DFT results

Crystal; Symmetry; Case; Theory; Remark; Result
diamond-cubic germanium; No. 227; Cd at a substitutional site, at the measured lattice, charge -1, spin 1/2, about Cs symmetry, nucleus: Ge with 3 Ge at 2.42 to 2.43 Å and 1 Cd at 2.58 Å, with the most spin; r2SCAN on HSE06 geometries; "probably depends on the cell's size; sensitive to the k-mesh"; spin density integrated over the atom's Voronoi cell 0.174 electrons
zincblende GeSi; -; P incorporated on the Ge sublattice neighboring interstitial O, an ordered alloy, charge 0, spin 1/2, about Cs symmetry, nucleus: Si with 4 Ge at 2.40 to 2.41 Å, 5.94 Å from the atom with the most spin, mean of 2 alike; r2SCAN on HSE06 geometries; "this charge is never the stable one; probably depends on the cell's size; sensitive to the k-mesh"; spin density integrated over the atom's Voronoi cell 0.016 electrons
monoclinic HfO2; P21/c; La on Hf's site next to W on Hf's site, charge -1, spin 1, about C1 symmetry, nucleus: La with 7 O at 2.24 to 2.45 Å, part of the defect, 3.36 Å from the atom with the most spin; DD-PBE0 on HSE06 geometries; -; spin density integrated over the atom's Voronoi cell 0.003 electrons
4H-silicon carbide; -; B incorporated on the Si sublattice neighboring Mg incorporated on the Si sublattice, 4H polytype, charge -2, spin 1/2, on the quasi-cubic site of Si and the quasi-cubic site of Si, about C1 symmetry, nucleus: C with 1 B at 1.67 Å, 2 Si at 1.87 to 1.88 Å and 1 Mg at 2.20 Å, with the most spin; r2SCAN on HSE06 geometries; -; spin density integrated over the atom's Voronoi cell 0.567 electrons
zinc-blende GaAs; F-43m; Ga on As's site next to S on As's site, charge 0, spin 1/2, about C1 symmetry, nucleus: Ga with 3 As at 2.44 to 2.48 Å and 1 Ga at 2.52 Å, 2.52 Å from the atom with the most spin; HSE; sensitive to the k-mesh; "spin density integrated over the atom's Voronoi cell 0.208 electrons; s-orbital spin population in the atom's PAW sphere 0.033 electrons; local p-channel spin population (PAW-sphere projection) 0.153 electrons; atomic d spin population ρ_d (PAW sphere) 0.011 electrons"
beta-silicon nitride; -; Tc incorporated on the Si sublattice, charge +1, spin 1, about Cs symmetry, nucleus: Tc with 4 N at 1.83 to 1.92 Å, part of the defect and with the most spin; HSE; -; "spin density integrated over the atom's Voronoi cell 1.388 electrons; s-orbital spin population in the atom's PAW sphere 0.006 electrons; local p-channel spin population (PAW-sphere projection) 0.002 electrons; atomic d spin population ρ_d (PAW sphere) 1.316 electrons"
alpha-quartz silica; No. 154; Mg incorporated on the Si sublattice neighboring interstitial Li, charge 0, spin 1/2, about C1 symmetry, nucleus: Si with 4 O at 1.60 to 1.63 Å, 3.32 Å from the atom with the most spin; DD-PBE0 on HSE06 geometries; -; spin density integrated over the atom's Voronoi cell 0.000 electrons
c-boron nitride; -; Mg incorporated on the B sublattice neighboring Mg incorporated on the B sublattice, charge -1, spin 1/2, about C2v symmetry, nucleus: B with 4 N at 1.46 to 1.60 Å, 1.46 Å from the atom with the most spin, mean of 2 alike; HSE; -; "spin density integrated over the atom's Voronoi cell -0.008 electrons; s-orbital spin population in the atom's PAW sphere -0.004 electrons; local p-channel spin population (PAW-sphere projection) -0.014 electrons"
cubic diamond (carbon); -; Tc at a substitutional site, charge +1, spin 1, about Td symmetry, nucleus: C with 4 C at 1.53 to 1.55 Å, 4.39 Å from the atom with the most spin, mean of 12 alike; r2SCAN on HSE06 geometries; -; spin density integrated over the atom's Voronoi cell 0.000 electrons
silicon-I; -; S at a substitutional site neighboring Se at a substitutional site, charge +1, spin 1/2, about C3v symmetry, nucleus: Si with 4 Si at 2.35 to 2.36 Å, 3.86 Å from the atom with the most spin, mean of 3 alike; PBEsol on HSE06 geometries; "probably depends on the cell's size; sensitive to the k-mesh"; spin density integrated over the atom's Voronoi cell 0.006 electrons
2H-aluminum nitride; -; Ge incorporated on the Al sublattice neighboring Y incorporated on the Al sublattice, charge 0, spin 1/2, about C1 symmetry, nucleus: Y with 5 N at 2.16 to 2.93 Å, part of the defect, 2.92 Å from the atom with the most spin; r2SCAN on HSE06 geometries; this charge is never the stable one; spin density integrated over the atom's Voronoi cell 0.112 electrons
monoclinic zirconia; No. 14; Pd incorporated on the Zr sublattice, charge +1, spin 1/2, about C1 symmetry, nucleus: Pd with 6 O at 1.94 to 2.11 Å, part of the defect, 2.0 Å from the atom with the most spin; HSE; a lower, rearranged state exists; "spin density integrated over the atom's Voronoi cell 0.052 electrons; s-orbital spin population in the atom's PAW sphere -0.001 electrons; local p-channel spin population (PAW-sphere projection) -0.003 electrons; atomic d spin population ρ_d (PAW sphere) 0.055 electrons"